- fluorinated (1̄11) surface of monoclinic HfO₂ with 18.3 F atoms per nm², surface Hf atom (bonded to 3 O and 4 F, and to O of the adsorbate; 2.1 Å below the adsorbate-free surface's top heavy atom) beside intact adsorbed iPrOH, coverage = 0.76/nm2: r2SCAN+rVV10 (remark: the surface is metastable, as it has a lower form; a bond of the surface opens) shortest Hf-O bond distance 1.96 Å, longest Hf–O bond length 2.30 Å, shortest Hf-F bond distance 2.04 Å, longest Hf–F bond length 2.41 Å, bond length between surface Hf and adsorbate O 2.21 Å